Calculated properties

rev-vdW-DF2//r2SCAN+rVV10 predicts that the ligand transfer F* + Htfac → tfac* + HF (tfac = trifluoroacetylacetonate), which hands tfac to a top Hf atom (originally bonded to 5 F and 3 O) on fluorinated monoclinic HfO2(-111) surface at a F coverage of 18.3 nm⁻² (1.31 nm² cell) (remark: not checked against measurements; includes a rearrangement after desorption; the starting site has a lower form; the surface is metastable, as it has a lower form) has a desorption energy of the gaseous product of -0.84 eV.

PBEsol ΔSCF on r2SCAN+rVV10 geometries gives a C atom (bonded to H and 2 C, and to W of the surface; C-C 1.47 to 1.49 Å, C-surface W 2.11 Å) of intact adsorbed Mo(C6H6)2 on pristine W(110) (coverage 0.88 per nm²) (remark: its lab check passed, but had no case like this; partly dissociated, with a bond stretched by over 18%) a core-level C 1s binding energy (from the Fermi level, calibrated to one measured line) of 284.10 eV.

harmonic transition-state theory on optB88-vdW//rev-vdW-DF2 predicts that the reaction Ni(tmeda)Cl2* → Ni(tmeda)Cl* + Cl* on Ni/Si-terminated NiSi(010) (axes b < a < c) (tmeda: tetramethylethylenediamine) (remark: the same calculation in rev-vdW-DF2 missed its lab check on barriers; the barrier may be too low, as DFT didn't follow the whole path; it probably has a faster way to split) has a log10 of the forward rate constant in s⁻¹ (200 °C) of 11.2, a log10 of the forward rate constant in s⁻¹ (300 °C) of 11.5, a log10 of the forward rate constant in s⁻¹ (400 °C) of 11.7, a log10 of the backward rate constant in s⁻¹ (300 °C, per site at unit coverages) of 4.7 and a log10 of the reaction probability per collision from the gas (300 °C) of 0.0.

PBEsol ΔSCF on r2SCAN+rVV10 geometries predicts that a Si atom (bonded to 2 Cl, and to 3 Ir of the surface) of intact adsorbed SiCl2 on pristine Ir(111) (coverage 0.98 per nm²) (remark: not checked against measurements; at best metastable, as a reacted form is lower) has a core-level Si 2p3/2 binding-energy shift (relative to Si bonded to 2 Cl in gaseous SiCl2, after adding the adsorbate-free surface's work function) of -3.08 eV.